- NaTl-type LiZn(111) slab (Fd-3m), 14.0-Å-thick slab: DFT (PBEsol) surface energy 1.5 J/m²
- Sc2AlInN4(010) slab (Cm), 7.8-Å-thick slab: MACE-MPA-0 (machine-learned potential) surface energy 2.0 J/m²